Calculated properties

| Compound | Symmetry | System | Method | Remark | Result |
|---|---|---|---|---|---|
| NbSi (niobium silicide) | P2₁3 | (0 0 1)-oriented surface, 5.0 Å thick layer | HSE | - | work function 3.84 eV |
| ordered AlAs₀.₅Sb₀.₅ | Cm | Bi atom occupying a Sb lattice site (Bi_Sb) (site 1 of 3), on 1 of 8 sublattice sites | r2SCAN+D3(BJ) | doubtful: it includes the strain energy of another functional's geometry | substitution energy 0.58 eV |
| Ag₂HgSe₂ (silver mercury selenide) | P-1 | Au atom occupying an Ag lattice site (Au_Ag), on 1 of 14 sublattice sites | AM05 | doubtful: it includes the strain energy of another functional's geometry | substitution energy 0.00 eV |
| NbS2Br2 | C2/m | sheet, 2 layers | HSE06+D3 | - | calculated band gap 2.58 eV |
| Mg₃CdZn₂O₆ (magnesium cadmium zinc oxide) | C222 | neutral F interstitial defect (Fᵢ), cell size N_atoms = 24 | r²SCAN | - | largest shift of a host atom 0.189 Å |
| Au₆Zn₈Ga intermetallic | R-3 | (10-11)-oriented surface, 11.9 Å thick layer | GAM | doubtful: the cells may differ in a second way, such as a distortion that only some of them made, so their differences needn't come from the stated change | density of states within about 0.2 eV of the Fermi level 0.291 states/eV per atom |
| TlFeBr₃ (thallium iron bromide) | Pnma | (0 1 0)-oriented surface, 3.8 Å thick layer | HISS | - | largest spin moment on one atom 3.606 μB |
| AuGaTe2 | P1 | - | DFT-LDA | - | calculated gap between filled and empty levels 0.128 eV |
| Sr₂Ru₂O₇ (strontium ruthenium oxide) | I4₁/amd | Cl atom occupying an O lattice site (Cl_O) (next to 4 Sr), on 1 of 28 sublattice sites | PBEsol+DMFT | - | largest lasting moment of a d shell in the paramagnet 1.969 μB; largest instantaneous moment of a d shell 2.417 μB |
| ordered Sc₀.₅Ga₀.₅N (0 1 0) | C2/m | 6.2 Å thick layer | r²SCAN | doubtful: the cells may differ in a second way, such as a distortion that only some of them made, so their differences needn't come from the stated change | surface energy 2.21 J/m² |
| Cu2ZnSnS4 | I-42m | Fe substituting for Sn, 1 in 4 | GGA-PBEsol | - | net spin moment of the cell 3.928 μB; largest spin moment on one atom 3.097 μB |
| Sc₄As₃Te | P6₃/mmc | - | HSE03 | - | density of states within about 0.4 eV of the Fermi level 0.265 states/eV per atom |